First-principles data

At the r2SCAN+rVV10 level, the (001) surface plane of monoclinic C12H10O2PbS2 (space group P21/c, no. 14) (H termination above H (out of HO), a half-occupied layer of H2C4, O (out of HO), C and C, from the bulk band edges) shows an electron affinity of 3.43 eV.

According to HSE06 hybrid DFT, the (110) surface plane of cubic MgCd3Se4 (space group P-43m, no. 215) (MgCdSe2 termination above Cd2Se2, from the bulk band edges) has an electron affinity of 4.38 eV.

At the r2SCAN meta-GGA level, the (10-2) surface plane of triclinic HfZr3O8 (space group P-1, no. 2) (4 O termination above 2 O, from the bulk band edges) shows an electron affinity of 2.00 eV.

At the HSE06 hybrid DFT level, the (101) surface of HfTi2Pt4Sb4 (space group I-42m) (ending in half a plane of Sb over Pt, from the bulk band edges) shows an electron affinity of 3.45 eV.